First-principles data

1. NbMoCu<sub>6</sub> (P-6m2): r2SCAN lattice parameter a 5.378 angstrom, lattice constant c 4.143 angstrom, calculated density 9.122 g/cc, average nearest-neighbor distance 2.573 angstrom, min. Nb–1NN distance 2.636 angstrom, longest Nb–X distance (X = first-shell neighbor) 2.689 angstrom
2. Cs3CuF5 (P4/mbm), +1.5% uniaxial strain along [110]: r2SCAN lattice parameter a 7.859 angstrom, lattice constant c 6.577 angstrom, calculated density 4.556 g/cc, average nearest-neighbor distance 2.370 angstrom, min. Cs–1NN distance 2.873 angstrom, longest Cs–X distance (X = first-shell neighbor) 3.397 angstrom
3. TiSnS4 (P-3m1), +0.8% biaxial strain in the (0001) plane: PBE+D3(BJ) lattice parameter a 3.559 angstrom, lattice constant c 11.29 angstrom, calculated density 3.952 g/cc, average nearest-neighbor distance 2.505 angstrom, min. Ti–1NN distance 2.456 angstrom, longest Ti–X distance (X = first-shell neighbor) 2.456 angstrom
4. Sr<sub>4</sub>In<sub>2</sub>PN (Amm2): PBE lattice parameter a 5.559 angstrom, b-axis lattice constant 3.933 angstrom, lattice constant c 22.35 angstrom, calculated density 4.249 g/cc, average nearest-neighbor distance 2.856 angstrom, min. P–1NN distance 2.895 angstrom